Computed values

β-Si₃N₄, H–C defect pair (Hᵢ–C_Si), charge -3 by r2SCAN (remark: such values missed their lab check) => initial-state N 1s core-level binding-energy shift relative to the perfect crystal (single atom 1.7 Å from the defect center, lower value of the 2 inequivalent sites at that distance) -1.21 eV, N 1s BE(defective) − BE(pristine), initial state only, single atom, higher-valued of 2 kinds of site at 1.7 Å from the defect centre -1.15 eV, initial-state N 1s core-level binding-energy shift relative to the perfect crystal (single atom 2.3 Å from the defect center, lower value of the 2 inequivalent sites at that distance) -3.69 eV, N 1s BE(defective) − BE(pristine), initial state only, single atom, higher-valued of 2 kinds of site at 2.3 Å from the defect centre -3.15 eV, initial-state N 1s core-level binding-energy shift relative to the perfect crystal (single atom 3.1 Å from the defect center, lower value of the 2 inequivalent sites at that distance) -1.65 eV, N 1s BE(defective) − BE(pristine), initial state only, single atom, higher-valued of 2 kinds of site at 3.1 Å from the defect centre -1.47 eV
wurtzite GaN, interstitial F, charge -1 by r2SCAN (remark: such values missed their lab check) => mean initial-state N 1s binding energy shift of 3 atoms at 2.3 Å from the defect centre, relative to the pristine crystal -0.74 eV, mean initial-state N 1s binding energy shift of 3 atoms at 2.4 Å from the defect centre, relative to the pristine crystal -0.81 eV
wurtzite AlN in P63mc, W on Al's site, charge +3 by r2SCAN (remark: such values missed their lab check) => initial-state N 1s core-level binding energy shift relative to the pristine crystal, averaged over 3 atoms at 1.9 Å from the defect center (lower value of 2 inequivalent site types at that distance) 3.35 eV, N 1s BE(defective) − BE(pristine), initial state only, single atom, higher-valued of 2 kinds of site at 1.9 Å from the defect centre 3.49 eV, N 1s binding energy shift relative to defect-free bulk in the initial-state approximation (single atom 3.0 Å from the defect centre) 1.77 eV